Calculated properties

Compound, Symmetry, System, Method, Result
ScTiCu4Al2, I41/amd, "(110) surface, 10.7 Å film", DFT-r2SCAN, average distance from each atom to its closest neighbor 2.562 Å; slab thickness between the outermost nuclei 9.010 Å; shortest interatomic distance 2.528 Å
orthorhombic YZr5Zn6, "Immm, No. 71", -, PET-MAD-S 1.6 (machine-learned potential), E_f -0.31 eV per atom